First-principles data

r2SCAN meta-GGA run on Mo₃NbSe₈ in P-6m2, hexagonal finished: density of states within about 0.4 eV of the Fermi level = 0.222 states/eV per atom